Simulation summary

compound & theory & remark & site-exchange rate per path with a top-layer atom, 25 °C [s⁻¹] & site-exchange rate per path with a top-layer atom, 100 °C [s⁻¹] & site-exchange rate per path with a top-layer atom, 250 °C [s⁻¹] & site-exchange rate per path with a top-layer atom, 400 °C [s⁻¹] \\
\hline
vanadium adatom on copper (100) & transition-state theory on r²SCAN+rVV10 & this method missed its lab check on barriers; the prefactor is assumed, and may be tenfold off & 0.00021 & 0.38 & 1900 & 220000 \\
germanium adatom on palladium (100) & transition-state theory on r²SCAN+rVV10 with PBEsol's prefactor & this method missed its lab check on barriers; the slab's magnetism may be an artefact; the prefactor is assumed, and may be tenfold off & 0.79 & 290 & 250000 & 1e+07 \\